DFT results

Task: estimate the r2SCAN meta-GGA result for Li₂FeBr₄ [#65].
Answer: largest local moment 3.57 μ_B and μ0M 0.00 T

Q: What does r²SCAN+U give for BaCrO3 [P63/mmc]?
A: The largest local moment is 1.74 μ_B, the μ0M is 0.34 T, the absolute value of the spin polarization at EF is 100 % and the energetic preference for ferromagnetism over the lowest-lying alternative ordering is 6 meV per magnetic atom.

Q: What does r2SCAN meta-GGA give for LiMn3C [Pm-3m]?
A: The largest local moment is 3.23 μ_B, the μ0M is 0.00 T, the absolute value of the spin polarization at EF is 0.0 % and the energetic preference for ferromagnetism over the lowest-lying alternative ordering is -95.3 meV per magnetic atom.

Q: What does r2SCAN meta-GGA give for K5Ba2MnSi2 [Amm2]?
A: The largest local moment is 3.89 μ_B, the μ0M is 0.00 T, the absolute value of the spin polarization at EF is 10 % and the energetic preference for ferromagnetism over the lowest-lying alternative ordering is -166 meV per magnetic atom.

Task: estimate the DFT (PBE) result for Eu₃Ga₂As₄ [#15].
Answer: largest local moment 6.80 μ_B, μ0M 1.05 T, absolute value of the spin polarization at EF 100 % and energetic preference for ferromagnetism over the lowest-lying alternative ordering 12 meV per magnetic atom

Task: estimate the r²SCAN+rVV10 result for Li3Fe5S8 [P-4].
Answer: largest local moment 3.44 μ_B, μ0M 0.11 T and energetic preference for ferromagnetism over the lowest-lying alternative ordering -352 meV per magnetic atom

Q: What does r²SCAN+U give for GdMn₃V₄O₁₂ [#204]?
A: The largest local moment is 6.90 μ_B and the μ0M is 0.73 T.

Q: What does r2SCAN meta-GGA give for WMo₂O₆ [#162]?
A: The largest local moment is 0.80 μ_B, the μ0M is 0.00 T and the energetic preference for ferromagnetism over the lowest-lying alternative ordering is -32 meV per magnetic atom.

Task: estimate the r2SCAN meta-GGA result for CoS [#166].
Answer: largest local moment 1.09 μ_B, μ0M 0.00 T, absolute value of the spin polarization at EF 0.0 % and energetic preference for ferromagnetism over the lowest-lying alternative ordering -46 meV per magnetic atom

Q: What does r²SCAN+U give for ZnNi3O6 [R3]?
A: The largest local moment is 1.59 μ_B, the μ0M is 0.25 T and the energetic preference for ferromagnetism over the lowest-lying alternative ordering is 10.2 meV per magnetic atom.

Q: What does r2SCAN meta-GGA give for LiMnS2 [C2/m]?
A: The largest local moment is 3.59 μ_B, the μ0M is 0.00 T and the energetic preference for ferromagnetism over the lowest-lying alternative ordering is -69 meV per magnetic atom.

Task: estimate the DFT (PBE) result for Cs₃GdI₆ [#148].
Answer: largest local moment 6.91 μ_B, μ0M 0.13 T and energetic preference for ferromagnetism over the lowest-lying alternative ordering 0.0 meV per magnetic atom

Task: estimate the DFT (PBE) result for ordered MnCo₂Ge₀.₅Si₀.₅ [#123].
Answer: largest local moment 3.02 μ_B, μ0M 1.27 T, absolute value of the spin polarization at EF 100 % and energetic preference for ferromagnetism over the lowest-lying alternative ordering 89 meV per magnetic atom

Task: estimate the r2SCAN meta-GGA result for ZrMnGe [#189].
Answer: largest local moment 3.50 μ_B, μ0M 0.65 T, absolute value of the spin polarization at EF 1 % and energetic preference for ferromagnetism over the lowest-lying alternative ordering 96 meV per magnetic atom

Q: What does r2SCAN meta-GGA give for Ni3Fe2TiO8 [R-3m]?
A: The largest local moment is 3.56 μ_B, the μ0M is 0.33 T and the energetic preference for ferromagnetism over the lowest-lying alternative ordering is -183 meV per magnetic atom.
Measurements on Ni1.5FeTi0.5O4 (alloy, spinel, Fd-3m) find a saturation moment per atom of 0.207 μB (from measurements above 20 K).

Q: What does r²SCAN+rVV10 give for Cs₃Cr₄O₁₂ [#146]?
A: The largest local moment is 2.40 μ_B, the μ0M is 0.00 T and the energetic preference for ferromagnetism over the lowest-lying alternative ordering is -3 meV per magnetic atom.